Calculated properties

[optB88-vdW//rev-vdW-DF2] reaction Ru(CH2CHCHCH2)(PhEt)* → Ru(CH2CHCHCH2)* + PhEt* on Ru(10-11), PhEt: ethylbenzene (remark: this method puts whole depositions too far uphill): reaction energy (each species adsorbed separately) = -0.35 eV
[optB88-vdW//rev-vdW-DF2] Mo(CO)5(ads) → Mo(CO)4(ads) + CO(ads) on Mo(111) (remark: this method puts whole depositions too far uphill): reaction energy (each species adsorbed separately) = -0.92 eV
[HSE06-D3(BJ)//r2SCAN+rVV10] amorphous SiO2 with 4.1 OH/nm², reaction [C6H4N3]* + HfCp(NMe2)3 → NMe2* + [C6H4N3]Hf(C5H5)(NMe2)2 (HfCp(NMe2)3 = (cyclopentadienyl)tris(dimethylamido)hafnium) at a full inhibitor layer of benzotriazole (bound by benzotriazole + OH* → C6H4N3* + H2O; 2.1 per nm²), less one molecule per cell,, 1.45 nm² cell (remark: not checked against measurements; one patch of a glass that a learned potential made; the reference layer relaxed to a lower form; the slab has a lower form): reaction energy (from the separated reactants to the adsorbed products) = -1.49 eV, reaction energy (from the separated reactants to the separated products) = -0.39 eV
[rev-vdW-DF2] the reaction Al(CH3)* + H* → Al* + CH4* on Al-terminated γ-TiAl(110) (remark: this method puts whole depositions too far uphill): reaction energy (each species adsorbed separately) = 0.98 eV
[optB88-vdW//rev-vdW-DF2] *MoOBr → *MoO + *Br on t-MoSi2(112) (tetragonal phase, Si-terminated) (remark: this method puts whole depositions too far uphill): reaction energy (each species adsorbed separately) = 0.22 eV
[RPBE//r2SCAN+rVV10] monoclinic HfO2(-111), hydroxylated (2.3 nm⁻² terminal OH, 2.3 nm⁻² bridging OH, 2.3 nm⁻² H2O), etch step *Hf + *OH + HF(g) + HF(g) → *Hf-F + HF(g) + H2O(g) (HF turning OH into H2O, with a second HF as the proton's relay), 1.31 nm² cell (remark: not checked against measurements): reaction energy (from the separated reactants to the separated products) = -0.49 eV, reaction energy (from the separated reactants to the separated products, at the best site found) = -0.57 eV
[r2SCAN+rVV10//rev-vdW-DF2] the reaction CH3C(O)2CHC(CH3)O* → acac* + O* on Rh(211), acac: acetylacetonate (remark: not checked against measurements; the slab's lower magnetic state isn't used): reaction energy (each species adsorbed separately) = -0.63 eV
[HSE06-D3(BJ)//r2SCAN+rVV10] native copper oxide modeled as Cu2O(100) with 5.6 bridging OH nm⁻², reaction C6H6N* + H2O → aniline + OH* at a full inhibitor layer of aniline (bound by aniline + OH* → C6H6N* + H2O; 4.2 per nm²), 1.43 nm² cell (remark: r2SCAN+rVV10 missed its lab check on layers' densities and losses; the gaseous product is hardly bound there): reaction energy (from the separated reactants to the adsorbed products) = 1.07 eV
[rev-vdW-DF2] the reaction Al(CH3)ClI* → Al(CH3)Cl* + I* on Al/Sc-terminated Al3Sc(111) (remark: this method puts whole depositions too far uphill): reaction energy (each species adsorbed separately) = -0.15 eV
[optB88-vdW//rev-vdW-DF2] the reaction CH3CCHC(CH3)O* → CH3CCHCCH3* + O* on Al/Ir-terminated IrAl(110) (remark: not checked against measurements): reaction energy (each species adsorbed separately) = -0.64 eV
[HSE06-D3(BJ)//r2SCAN+rVV10] clean Si(001)-2×1 terminated by a monolayer of Ge, reaction Ga (second layer) + Ge (top layer) → Ga (top layer) + Ge (second layer) (direct exchange between the top two layers; the two bonded atoms swap places directly, with no adatom or vacancy to help), 2.36 nm² cell (remark: not checked against measurements; its electronic state is in doubt): reaction energy = -0.38 eV
[r2SCAN+rVV10] hydroxylated monoclinic ZrO2(001) surface with a bridging OH density of 7.5 nm⁻², reaction O-H* + O-Hf(C5H5)(NMe2)2* → (O)2Hf(C5H5)(NMe2)* + HNMe2 (later ligand exchange; following O-H* + HfCp(NMe2)3 → O-Hf(C5H5)(NMe2)2* + HNMe2; the grafted Hf is bonded to two O and one OH of the surface), 1.07 nm² cell (remark: not checked against measurements): reaction energy (to the separated products) = 0.91 eV, reaction energy (to the separated products, at the best site found) = 0.07 eV, reaction energy (to the adsorbed products, before desorption) = -0.03 eV, desorption energy of the gaseous product = 0.94 eV
[ωB97M-V//r2SCAN+rVV10] chlorinated α-Al2O3(0001), with 5.1 terminal Cl and 5.1 bridging OH per nm², etch step *AlCl + *OH + HCl(g) → *AlCl-Cl + H2O(g) (HCl turning OH into H2O), 1.37 nm² cell (remark: not checked against measurements; the product is barely a minimum): reaction energy (from the separated reactants to the adsorbed products, before desorption) = 1.37 eV
[rev-vdW-DF2] CH3C(O)O* + O* → CH2C(O)O* + OH* on Co(0001) (remark: not checked against measurements): reaction energy (each species adsorbed separately) = 0.80 eV
[r2SCAN+rVV10//rev-vdW-DF2] bond cleavage in CH3CHCH2* yielding CH3CCH2* and H* on the Mo/N-terminated (001) facet of β-phase Mo2N (remark: not checked against measurements): reaction energy (each species adsorbed separately) = -0.07 eV
[RPBE//rev-vdW-DF2] elementary step CH2C* → CHC* + H* at the N/Ti-terminated (100) surface of TiN (remark: not checked against measurements): reaction energy (each species adsorbed separately) = 0.67 eV